According to optB86b-vdW, Zr3Si3N8 (R-3m) has a calculated E_g of 1.05 eV.

According to TASK, TaWSe₂Te₂ (#187) (remark: doubtful: a missing or small moment may come from starting with too little spin, or none) has a calculated E_g of 0.00 eV.